Computed values

a wurtzite Al0.67Sc0.33N(0001) film sandwiched between two Ni(111) electrodes under short-circuit boundary conditions (8 cation monolayers, chemically ordered with zigzag rows of the minor cation, single-domain state, abrupt contacts to fcc Ni strained onto the film) was studied in HSE06 band edges on the r2SCAN+rVV10 line-up (remark: this method missed its lab check), where its n-type Schottky barrier with polarisation pointing away from the interface equals 1.91 eV, its electron Schottky barrier height with polarization pointing toward the interface equals 1.98 eV, its Schottky barrier for holes ΦBp (P away from the contact) equals 2.29 eV and its Schottky barrier for holes ΦBp (P toward the contact) equals 2.23 eV. Within DFT-PBEsol, Ta on the Sc sublattice at the Σ3 (112)[1-10] symmetric tilt GB of Cu3Au-structured Al3Sc (1 solute atom per 1.64 nm²) (remark: not checked against measurements) is found to have an E_seg,min (from a substitutional site in bulk Al3Sc, negative if bound) of -0.66 eV. An In atom (neighbours O at 2.04, 2.13, 2.13, 2.16, 2.28 and 2.65 Å; nearest metal Ga at 2.93 Å; 6.49 Å from the defect) at an O vacancy holding one H (charge 0; as H on metal; the missing O was bonded to 3 In and 1 Zn; nearest metals Zn at 1.8 Å, In at 2.2 Å, In at 2.4 Å, In at 2.6 Å and Zn at 3.0 Å) in amorphous-phase InGaZnO4 was studied in DFT-r2SCAN (remark: a learned potential made the glass; it may ionize in a larger cell; this form is never the stable one in HSE06), where its Ns↑ − Ns↓ in the atom's PAW sphere equals 0.002 electrons, its p-projected spin density integrated over the atomic PAW sphere equals 0.001 electrons and its atomic d spin population ρd within the PAW radius equals 0.000 electrons. Within rev-vdW-DF2 on r2SCAN+rVV10 geometries, one Kr atom in vitreous LaAlO3 (remark: not checked against measurements; a learned potential made the glass; in some cells the energy may include a settling of the glass, or counted from a lower form of the glass) is found to have an E_sol (most stable site, vs. free gas, < 0 if bound, median of 5 cells) of 1.18 eV. Within ωB97M-V//ωB97X-D3(BJ), gaseous Co(vtms)(CO)2(NO) (name: dicarbonyl(nitrosyl)(vinyltrimethylsilane)cobalt) (remark: not checked against measurements; spin-contaminated) is found to have an ionization energy without geometry relaxation of 7.56 eV, an adiabatic ionization energy of 6.84 eV, an EA_ad of 1.07 eV and a vertical photodetachment energy of the anion of 1.91 eV. An O atom (bonded to 2 In and 1 Ga; 3.45 Å from the defect) at an O vacancy (charge 0; the missing O was bonded to 1 In and 2 Ga; nearest metals Ga at 1.6 Å, In at 1.7 Å, Ga at 2.2 Å, Zn at 2.9 Å and In at 3.1 Å) in a-In–Ga–Zn–O with cation ratio In:Ga:Zn = 2:3:1 was studied in DFT-r2SCAN (remark: such values missed their lab check; a learned potential made the glass), where its ¹⁷O NMR quadrupolar coupling parameter C_Q equals 5.80 MHz and its EFG tensor asymmetry equals 0.52. Within r2SCAN ΔSCF on r2SCAN+rVV10 geometries, a surface O atom (bonded to Ru, and to Si of the adsorbate; 0.9 Å above the adsorbate-free surface's top heavy atom) beside intact adsorbed SiH2 on 0.25 ML O(hcp)/Ru(0001)-(2×2) (surface coverage 0.99 nm⁻²) (remark: its lab check passed, but had no case like this; a bond of the surface opens) is found to have an O 1s core-level binding energy relative to EF (calibrated against one experimental peak) of 528.97 eV. Within rev-vdW-DF2, C diffusion along the coincidence interface of Mo(110) with two sheets of graphene (graphene strained by -0.1% and -2.6% to fit a 16:22 surface-cell match at 6.2° rotation) (remark: the same calculation in r2SCAN missed its lab check; an idealized interface) is found to have an excess energy of C on a substitutional site over the most favorable C configuration there of 1.18 eV. Within DFT-r2SCAN, the Ca_Ga–Li_i center in β-Ga2O3 (q = 0, 6-fold coordinated Ga site, host Ga–O bond lengths 1.94–2.07 Å) is found to have a mean Bader charge per atom for 2 O atoms lying 3.0 Å from the defect center of -1.34 e, a Bader charge of one Ga atom 3.1 Å from the defect center of 1.88 e, a Bader charge of one O atom 3.3 Å from the defect center of -1.32 e, a Bader charge of one O atom 3.5 Å from the defect center of -1.32 e, a Bader charge of one Ga atom 3.8 Å from the defect center of 1.88 e and a Bader charge of one O atom 4.2 Å from the defect center of -1.32 e. Within optB88-vdW//rev-vdW-DF2, SiH3Cl* scission to SiH2Cl* + H* on Si-terminated PtSi (011) (axis convention b < a < c) precovered by 15.8 Si nm⁻² (1.58 nm² of surface per periodic cell) (remark: the same calculation in rev-vdW-DF2 missed its lab check on clean surfaces' barriers; the search may have missed a lower arrangement of the layer; the clean surface was searched harder than the layer) is found to have a difference in gas-referenced transition-state energy between the covered and clean surfaces (covered − clean) of 0.15 eV. Magnesium diffusing by the vacancy mechanism in RuTi in Pm-3m (replacing titanium, with a titanium-site vacancy as its partner) was studied in RPBE on r2SCAN geometries (remark: not checked against measurements; may not be converged with the cell's size), where its solute–vacancy binding enthalpy at 0 K (positive when the pair is bound) equals -0.28 eV. Within LAK with a full core hole on r2SCAN geometries, an O atom (neighbours In at 2.10 Å (which has 6 O), In at 2.19 Å (5 O), In at 2.21 Å (5 O), In at 2.27 Å (6 O)) in amorphous InZnO_x (In/Zn = 5/1) (pristine structure from quench run 7, 1 eV line broadening, absolute energy scale set by the measured peak of ZnO) (remark: not checked against measurements; a learned potential made the glass) is found to have a cross section at the 1st of 4 maxima in the O K-edge NEXAFS spectrum of 1.03 Mb, an O K-edge XANES peak height (absolute cross section, 2nd of 4 peaks) of 0.55 Mb, a σ_abs at the 3rd of 4 O K-edge peaks of 0.76 Mb and an absolute height of the 4th of 4 oxygen K-edge XAS peaks of 0.51 Mb. layered hexagonal Zn0.67Mg0.33O alloyed with Ca (8.33% of the cation sublattice), flat layers imposed (relaxed lattice parameters and positions (zero stress), one Zn28Mg16Ca4O48 SQS, no configurational averaging) was studied in HSE06 on r2SCAN+rVV10 geometries (remark: this method missed its lab check), where its calculated bandgap (counting any defect levels) equals 3.2 eV. The B_Be–V_O center in α-BeO (charge +1, C3v symmetry, atom: the defect's B, with 3 O as neighbours) was studied in DFT-r2SCAN, where its ωE (stiffest axis, all other atoms clamped) equals 722 cm-1, its single-atom vibrational frequency along the axis of intermediate stiffness with all other atoms frozen equals 720 cm-1 and its Einstein wavenumber along the softest principal axis (all other atoms fixed) equals 649 cm-1. Within rev-vdW-DF2, the band of the antisymmetric C-H stretch of CH3 bonded to N (2 modes per cell) at the reacting site after the step NMe2* → MeN=CH2* + H* (earlier: NMe2 is adsorbed alone) on bare Mo(110) (1.1 nm² cell) (remark: such values missed their lab check in r2SCAN+rVV10; the product may have lower forms) is found to have a harmonic vibrational frequency (intensity-weighted average) of 2985 cm-1. Within HSE06 ΔSCF on r2SCAN geometries, a Ga atom (with a share of the trapped electrons; neighbours O at 1.91, 1.95 and 1.95 Å; nearest metal Ga at 2.48 Å; 4.45 Å from the defect) at an O vacancy holding one H (charge -1; as H on metal; the missing O was bonded to 1 In and 3 Ga; nearest metals Ga at 1.8 Å, Ga at 2.0 Å, In at 2.5 Å, Ga at 2.5 Å and Ga at 3.1 Å) in a-In–Ga–Zn–O with cation ratio In:Ga:Zn = 1:4:1 (remark: not checked against measurements; a learned potential made the glass; metals trap two of the electrons, and in HSE06 such forms are almost never as stable as charge +1; without the cell's charged background, about 0.2 eV higher per unit of positive charge) is found to have a Ga 2p XPS binding energy shift vs. the mean over Ga atoms in the defect-free film of -0.66 eV. Within G0W0@ωB97X-D3(BJ)//ωB97X-D3(BJ), gaseous Ti(iPr)Cl3 (name: trichloro(isopropyl)titanium) (remark: not checked against measurements) is found to have a binding energy of occupied level 1, counted from the highest, with levels of like energy grouped of 9.9 eV, a binding energy of occupied level 2, counted from the highest, with levels of like energy grouped of 11.5 eV, a binding energy of occupied level 3, counted from the highest, with levels of like energy grouped of 11.9 eV, a binding energy of occupied level 4, counted from the highest, with levels of like energy grouped of 12.5 eV, a binding energy of occupied level 5, counted from the highest, with levels of like energy grouped of 12.9 eV and a binding energy of occupied level 6, counted from the highest, with levels of like energy grouped of 13.0 eV. Al(CH3)2Cl adsorbed on Al-terminated NiAl(100) was studied in optB88-vdW//rev-vdW-DF2 (remark: the same calculation in rev-vdW-DF2 missed its lab check on binding energies), where its adsorption Gibbs free energy ΔG_ads(T, p) at T = 200 °C and p = 10 Pa, harmonic approximation equals -0.65 eV, its adsorption Gibbs free energy ΔG_ads(T, p) at T = 300 °C and p = 10 Pa, harmonic approximation equals -0.37 eV and its adsorption Gibbs free energy ΔG_ads(T, p) at T = 400 °C and p = 10 Pa, harmonic approximation equals -0.10 eV. Within LAK with a full core hole on r2SCAN geometries, an O atom (neighbours Ga at 2.02 Å (which has 5 O), Ga at 2.02 Å (5 O), In at 2.11 Å (5 O), In at 2.36 Å (6 O); 3.03 Å from the defect) at an O vacancy (charge 0; the missing O was bonded to 2 In and 2 Ga; nearest metals In at 1.8 Å, Ga at 1.8 Å, In at 2.1 Å, Ga at 2.3 Å and Ga at 3.7 Å) in amorphous InGaO_x (In/Ga = 2/1) (spectral broadening 1 eV, measured ZnO peak used as the energy calibration standard) (remark: not checked against measurements; a learned potential made the glass) is found to have a cross section at the 1st of 3 maxima in the O K-edge NEXAFS spectrum of 0.87 Mb, an O K-edge XANES peak height (absolute cross section, 2nd of 3 peaks) of 0.80 Mb and a σ_abs at the 3rd of 3 O K-edge peaks of 0.71 Mb. Within ωB97M-V/SMD//B3LYP-D4, the third transition state in the aqueous cleavage of the Si-N bond of Si(NHSiH3)2(NH2)-NHSiH3 (a cluster model of silicon nitride) by HF with HCl (3 further explicit waters, etchant at 1 mol/L, its parts already together, associative path; at this point: Si-N breaks) is found to have a Si-N Wiberg bond order (bond to the leaving group) of 0.10, a net atomic charge of the silicon centre from intrinsic atomic orbitals of 1.85 e and an IAO atomic charge on the departing N atom of -1.01 e. An ordered monolayer of the phosphonic acid C11H25O4P (R-PO(OH)2 → RPO3H* + ½ H2, R = 11-hydroxyundecyl) on pristine TiN(100) (3.74 × 10¹⁴ molecules/cm², 1 per cell) was studied in rev-vdW-DF2 (remark: not checked against measurements), where its energy of reaction per attached molecule starting from the unfunctionalised substrate and the gas (negative if downhill) equals -3.98 eV, its reaction energy per unit area relative to the uncoated surface and gas-phase molecules (negative = favorable) equals -14.9 eV/nm² and its work function of the bare surface equals 3.20 eV. A Zr atom (bonded to 5 O at 2.01 to 2.19 Å and 1 Al at 3.15 Å; 2.1 Å from the defect's centre; 1.0 Å into the amorphous ZrO2 from the interface) at an O vacancy (charge 0; 0.1 Å into the amorphous Al2O3 from the interface) in a stack of amorphous ZrO2/amorphous Al2O3 heterostructure was studied in HSE06 ΔSCF (remark: atoms' shifts narrowly missed their lab check; one small model of the interface), where its Zr 3d chemical shift from the average binding energy in the bulk-like region of the amorphous ZrO2 in the absence of the defect equals -0.61 eV. Within DFT-r2SCAN, LiF in Fm-3m (stretched along [111], otherwise unconstrained) is found to have a lateral strain normal to both the tensile axis and [1-10] at 1% elongation of -0.2 %, a lateral strain normal to both the tensile axis and [1-10] at 2.5% elongation of -0.4 %, a lateral strain normal to both the tensile axis and [1-10] at 5% elongation of -0.7 %, a lateral strain normal to both the tensile axis and [1-10] at 7.5% elongation of -0.9 %, a lateral strain normal to both the tensile axis and [1-10] at 10% elongation of -1.0 % and a lateral strain normal to both the tensile axis and [1-10] at 12.5% elongation of -1.0 %. the gas-phase addition of N2H4 onto Mo((CH3)3CN)2(N(CH3)2)2, yielding the adduct Mo((CH3)3CNH)((CH3)3CN)(N(CH3)2)2(NH2NH) was studied in ωB97X-D3(BJ), where its S(TS) − S(separated reactants) at 298 K and 1 bar on the singlet spin surface equals -200.7 J/(mol K) and its ZPE correction to the singlet barrier height measured from the isolated reactants equals -5.2 kJ mol⁻¹. Within rev-vdW-DF2//r2SCAN+rVV10, the etch step PF3(g) → F (on 1 Ni) + PF2 (on 1 O), which forms POF2, where the POF2 is held as an anion (PF3 breaking its P-F bond) on bare NiO(100) (1.38 nm² cell) (remark: not checked against measurements; no Hubbard U) is found to have a reaction energy from the separated reactants to the product of -0.02 eV. Within LAK on r2SCAN geometries, a Ga atom (bonded to 4 O; 2.50 Å from the defect) at interstitial H (charge -1; as H on metal; nearest metals Ga at 1.8 Å, In at 2.1 Å, Ga at 2.5 Å, Zn at 2.6 Å and Ga at 2.6 Å) in amorphous In-Ga-Zn oxide (In:Ga:Zn = 1:3:2) (remark: such values missed their lab check; a learned potential made the glass; usually not the lowest form at this charge; the sign means little, as η is near 1) is found to have a ⁷¹Ga NMR quadrupolar coupling parameter C_Q of -14.4 MHz. One He atom in vitreous MgAl2O4 was studied in r2SCAN+rVV10 (remark: not checked against measurements; a learned potential made the glass), where its median Ea for permeation (highest transition state on the easiest route through the glass vs. the free gas, n = 5 cells) equals 1.55 eV, its gas permeation activation barrier with zero-point vibrational energy (free gas to the highest point on the easiest path through the amorphous matrix, median for 5 cells) equals 1.64 eV, its activation energy for diffusion, from the most stable site to the top of the easiest path through the glass (median of 5 cells) equals 1.29 eV and its E_top − E_site for diffusion, ZPE included (highest point of the easiest path through the glass above the lowest-energy site, 5-cell median) equals 1.32 eV. an intermediate of the gas-phase reaction Ru(cyclo[CHCHCHCHN])(EtCp) + Si(OH)3(Si(OH)3) → Ru(cyclo[CHCHCHCHN])(Si(OH)3) + Si(OH)3(cyclo[C(CH2CH3)CHCHCHCH]) (singlet, whose only reacting bonds are the old Ru-C and the new Ru-Si; second reactant: a molecular model of an oxygen vacancy, which is an Si-Si bond; surface modeled: silica) was studied in ωB97M-V//ωB97X-D3(BJ) (remark: not checked against measurements), where its ΔH(298 K) relative to separated reactants equals -18.3 kJ mol⁻¹. Within r2SCAN+rVV10, a Zr atom (in C7H12NOZr; bonded to O, N and 5 C, and to 3 O of the surface) of the adsorbed product of the step O-Zr(C5H5)(NMe2)2* + H2O → O-Zr(C5H5)(NMe2)(OH)* + HNMe2 (earlier: ZrCp(NMe2)3 binds at O-H and loses NMe2 as HNMe2) on hydroxylated hexagonal La2O3(0001) surface at a coverage of 10.0 OH nm⁻² (surface coverage 0.83 nm⁻²) (remark: one of several forms of this termination; the surface is metastable, as it has a lower form; the product may have lower forms) is found to have a length of the Zr–O bond of 2.13 Å, a length of the Zr–N bond of 2.25 Å, a d_min(Zr–C) of 2.65 Å, a maximum Zr–C bond length of 2.67 Å, a closest Zr–O contact distance to the surface of 1.98 Å and a max. Zr-O bond length (adsorbate-substrate) of 2.32 Å. A Ga atom (bonded to 5 O; 3.59 Å from the defect) at interstitial H (charge +1; as a hydroxyl; nearest metals Zn at 2.3 Å, In at 2.4 Å, In at 2.6 Å, In at 2.7 Å and In at 3.5 Å) in amorphous In-Ga-Zn oxide (In:Ga:Zn = 3:2:1) was studied in LAK on r2SCAN geometries (remark: such values missed their lab check; a learned potential made the glass; the sign means little, as η is near 1), where its ⁷¹Ga NMR quadrupolar coupling parameter C_Q equals 6.0 MHz. Within r2SCAN+rVV10, a free-standing (111) slab of cubic (Fm-3m) ZrO2 with 5 cation layers (2 F in place of one O, substitution density 2 per 45 Å² on each surface) (remark: not checked against measurements; the film left that phase as it relaxed, and what it became depends on the search) is found to have an area-normalized excess energy ΔE/2A (average of both faces, relative to the crystal and free HF and H2O at 0 K) of -0.452 J m⁻², an excess energy over the bulk monoclinic (P21/c) polymorph and free HF and H2O molecules at 0 K of 12.0 meV per cation and an absolute vacuum-level difference between the two surfaces of 0.00 eV. Within DD-PBE0 on HSE06 geometries, the Hf_In–Mg_In center in c-In2O3 (charge +1, spin 1/2, on the In site with 6 O at a mean 2.18 Å and the In site with 6 O at a mean 2.19 Å, about C1 symmetry, nucleus: Mg with 6 O at 2.12 to 2.20 Å, part of the defect, 2.18 Å from the atom with the most spin) is found to have a CQ(²⁵Mg) of 6.18 MHz and a net spin within the atom's Voronoi cell of -0.004 electrons.